| Formula | System | Functional | Remark | Calculated bandgap [eV] |
|---|---|---|---|---|
| rutile TiO2/ZrO2 (110) superlattice | 2 and 1 cation planes in turn, stress-free, space group P-1 | LDA | not checked against measurements; the rutile cell can't hold a distortion that may lower it | 2.17 |